Task: estimate the HSE06 at r²SCAN's lattice result for substitutional Si on the Hf site neighboring substitutional F on the O site in hafnium zirconate (space group Pc, No. 7) (orthorhombic (polar), (001) planes occupied alternately by Hf and Zr, defect charge +1, O site with CN = 3, C1 local symmetry).
Answer: average Si–O bond length over 3 bonds to the defect Si 1.626 Å and F–Hf bond length at the defect 2.071 Å

Task: estimate the PBEsol at r²SCAN's lattice result for substitutional Ta on the Zr site neighboring substitutional Si on the Zr site in monoclinic zirconium(IV) oxide (charge state +1, C1 symmetry).
Answer: average Si–O bond length over 3 bonds to the defect Si 1.674 Å

Q: What does RPBE at r²SCAN's lattice give for the La vacancy neighboring substitutional Si on the Al site in rhombohedral perovskite lanthanum aluminium oxide (charge state -2, C1 symmetry)?
A: The average Si–O bond length over 3 bonds to the defect Si is 1.791 Å.